First-principles data

1. zinc-blende CdSe, +1% uniaxial strain along [110]: WC computed E<sub>g</sub> (direct) 0.418 eV [experiment: unstrained CdSe (sphalerite, F-43m): band gap 1.7 eV (300 K, direct)]